Simulation summary

| compound | method | remark | result |
|---|---|---|---|
| melt-quenched amorphous silicon-carbon-nitrogen (31 at.% Si, 51 at.% C and 18 at.% N, 2.903 g/cm3) | r2SCAN+rVV10 | a learned potential made the glass | Young's modulus 304 GPa; mean coordination 3.57; mean bond length 1.730 Å; formation energy 0.0193 eV/atom; pressure 0.18 GPa |
| amorphous B74C26 at 2.656 g/cm³ | r2SCAN+rVV10 | a learned potential made the glass | Young's modulus 443 GPa; mean coordination 5.23; mean bond length 1.708 Å; formation energy 0.272 eV/atom; pressure 7.6 GPa |
| melt-quenched amorphous silicon-carbon-nitrogen (85 at.% Si, 5 at.% C and 10 at.% N, 2.381 g/cm3) | r2SCAN+rVV10 | a learned potential made the glass | Young's modulus 127 GPa; mean bond length 2.235 Å; formation energy 0.0780 eV/atom; pressure -2.0 GPa |
| melt-quenched amorphous SiCNH (atomic ratio Si:C:N:H = 60:10:11:19, 2.290 g/cm3) | r2SCAN+rVV10 | a learned potential made the glass | Young's modulus 109 GPa; mean coordination 3.83; mean bond length 2.144 Å; formation energy -0.0126 eV/atom; pressure 0.079 GPa |
| melt-quenched amorphous Si0.58C0.19H0.16O0.07 (2.292 g/cm3) | r2SCAN+rVV10 | a learned potential made the glass | Young's modulus 118 GPa; mean bond length 2.083 Å; formation energy -0.126 eV/atom; pressure -2.0 GPa |
| melt-quenched amorphous SiCNH (atomic ratio Si:C:N:H = 35:11:33:21, 2.278 g/cm3) | r2SCAN+rVV10 | a learned potential made the glass | Young's modulus 137 GPa; mean bond length 1.796 Å; formation energy -0.571 eV/atom; pressure -3.4 GPa |
| melt-quenched amorphous silicon-carbon-nitrogen (57 at.% Si, 7 at.% C and 36 at.% N, 2.691 g/cm3) | r2SCAN+rVV10 | a learned potential made the glass | Young's modulus 196 GPa; mean bond length 1.936 Å; formation energy -0.498 eV/atom; pressure -3.7 GPa |
| melt-quenched amorphous silicon-boron-nitrogen (37 at.% Si, 39 at.% B and 24 at.% N, 2.343 g/cm3) | r2SCAN+rVV10 | a learned potential made the glass | Young's modulus 158 GPa; mean coordination 3.89; mean bond length 1.880 Å; formation energy -0.208 eV/atom; pressure -1.8 GPa |
| melt-quenched amorphous CH (atomic ratio C:H = 54:46, 2.347 g/cm3) | r2SCAN+rVV10 | a learned potential made the glass | Young's modulus 319 GPa; mean coordination 3.78; mean bond length 1.499 Å; formation energy 0.207 eV/atom; pressure 29 GPa |
| amorphous Si66N34 at 2.657 g/cm³ | r2SCAN+rVV10 | a learned potential made the glass | Young's modulus 167 GPa; mean coordination 3.64; mean bond length 2.017 Å; formation energy -0.462 eV/atom; pressure -0.40 GPa |
| melt-quenched amorphous silicon-carbon (52 at.% Si and 48 at.% C, 2.292 g/cm3) | r2SCAN+rVV10 | a learned potential made the glass | Young's modulus 175 GPa; mean bond length 1.935 Å; formation energy 0.334 eV/atom; pressure -8.8 GPa |
| melt-quenched amorphous B0.64N0.36 (2.437 g/cm3) | r2SCAN+rVV10 | a learned potential made the glass | Young's modulus 277 GPa; mean coordination 3.74; mean bond length 1.589 Å; formation energy -0.532 eV/atom; pressure 0.078 GPa |
| melt-quenched amorphous silicon-nitrogen (62 at.% Si and 38 at.% N, 2.712 g/cm3) | r2SCAN+rVV10 | a learned potential made the glass | Young's modulus 187 GPa; mean coordination 3.63; mean bond length 1.978 Å; formation energy -0.568 eV/atom; pressure -0.97 GPa |
| melt-quenched amorphous silicon-carbon-nitrogen (32 at.% Si, 58 at.% C and 10 at.% N, 2.310 g/cm3) | r2SCAN+rVV10 | a learned potential made the glass | Young's modulus 178 GPa; mean coordination 3.40; mean bond length 1.750 Å; formation energy 0.284 eV/atom; pressure -3.6 GPa |
| melt-quenched amorphous silicon-boron (59 at.% Si and 41 at.% B, 2.428 g/cm3) | r2SCAN+rVV10 | a learned potential made the glass | Young's modulus 148 GPa; mean coordination 4.71; mean bond length 2.093 Å; formation energy 0.298 eV/atom; pressure -1.1 GPa |
| amorphous C58Si42 at 2.795 g/cm³ | r2SCAN+rVV10 | a learned potential made the glass | Young's modulus 300 GPa; mean bond length 1.870 Å; formation energy 0.292 eV/atom; pressure -7.4 GPa |
| melt-quenched amorphous BCH (atomic ratio B:C:H = 25:44:31, 2.473 g/cm3) | r2SCAN+rVV10 | a learned potential made the glass | Young's modulus 368 GPa; mean coordination 4.24; mean bond length 1.596 Å; formation energy 0.313 eV/atom; pressure 23 GPa |
| melt-quenched amorphous silicon-boron-nitrogen (48 at.% Si, 13 at.% B and 39 at.% N, 2.763 g/cm3) | r2SCAN+rVV10 | a learned potential made the glass | Young's modulus 195 GPa; mean bond length 1.875 Å; formation energy -0.583 eV/atom; pressure 3.1 GPa |
| melt-quenched amorphous BNH (atomic ratio B:N:H = 41:30:29, 2.492 g/cm3) | r2SCAN+rVV10 | a learned potential made the glass | Young's modulus 317 GPa; mean coordination 3.98; mean bond length 1.578 Å; formation energy -0.490 eV/atom; pressure 13 GPa |
| melt-quenched amorphous silicon-nitrogen (56 at.% Si and 44 at.% N, 2.300 g/cm3) | r2SCAN+rVV10 | a learned potential made the glass | Young's modulus 147 GPa; mean bond length 1.915 Å; formation energy -0.657 eV/atom; pressure -6.1 GPa |
| melt-quenched amorphous Si (2.215 g/cm3) | r2SCAN+rVV10 | a learned potential made the glass | Young's modulus 114 GPa; mean coordination 3.97; mean bond length 2.373 Å; formation energy 0.258 eV/atom; pressure -1.9 GPa |
| melt-quenched amorphous silicon-boron-carbon (26 at.% Si, 8 at.% B and 66 at.% C, 2.548 g/cm3) | r2SCAN+rVV10 | a learned potential made the glass | Young's modulus 253 GPa; mean bond length 1.738 Å; formation energy 0.425 eV/atom; pressure -1.8 GPa |
| melt-quenched amorphous CH (atomic ratio C:H = 78:22, 3.020 g/cm3) | r2SCAN+rVV10 | a learned potential made the glass | Young's modulus 683 GPa; mean coordination 3.79; mean bond length 1.509 Å; formation energy 0.450 eV/atom; pressure 29 GPa |
| amorphous Si68C17N15 at 2.646 g/cm³ | r2SCAN+rVV10 | a learned potential made the glass | Young's modulus 183 GPa; mean bond length 2.066 Å; formation energy -0.0728 eV/atom; pressure -2.0 GPa |
| melt-quenched amorphous Si0.85O0.1B0.05 (2.318 g/cm3) | r2SCAN+rVV10 | a learned potential made the glass | Young's modulus 112 GPa; mean bond length 2.254 Å; formation energy -0.137 eV/atom; pressure -0.34 GPa |
| amorphous B59H41 at 1.707 g/cm³ | r2SCAN+rVV10 | a learned potential made the glass | Young's modulus 124 GPa; mean coordination 6.18; mean bond length 1.773 Å; formation energy 0.0411 eV/atom; pressure 9.0 GPa |
| amorphous C41Si39N13O7 at 2.547 g/cm³ | r2SCAN+rVV10 | a learned potential made the glass | Young's modulus 199 GPa; mean coordination 3.42; mean bond length 1.804 Å; formation energy -0.199 eV/atom; pressure -4.9 GPa |
| melt-quenched amorphous SiH (atomic ratio Si:H = 58:42, 2.048 g/cm3) | r2SCAN+rVV10 | a learned potential made the glass | Young's modulus 70.7 GPa; mean coordination 4.01; mean bond length 2.321 Å; formation energy 0.198 eV/atom; pressure 4.7 GPa |
| melt-quenched amorphous SiCNH (atomic ratio Si:C:N:H = 22:46:14:18, 2.382 g/cm3) | r2SCAN+rVV10 | a learned potential made the glass | Young's modulus 192 GPa; mean coordination 3.47; mean bond length 1.699 Å; formation energy -0.0222 eV/atom; pressure -0.46 GPa |
| amorphous Si64N36 at 2.818 g/cm³ | r2SCAN+rVV10 | a learned potential made the glass | Young's modulus 187 GPa; mean coordination 3.68; mean bond length 1.991 Å; formation energy -0.525 eV/atom; pressure 2.2 GPa |
| melt-quenched amorphous silicon-carbon-nitrogen (63 at.% Si, 10 at.% C and 27 at.% N, 2.537 g/cm3) | r2SCAN+rVV10 | a learned potential made the glass | Young's modulus 157 GPa; mean bond length 2.003 Å; formation energy -0.270 eV/atom; pressure -2.9 GPa |
| melt-quenched amorphous SiBH (atomic ratio Si:B:H = 53:34:13, 2.191 g/cm3) | r2SCAN+rVV10 | a learned potential made the glass | Young's modulus 124 GPa; mean coordination 4.72; mean bond length 2.092 Å; formation energy 0.193 eV/atom; pressure -0.018 GPa |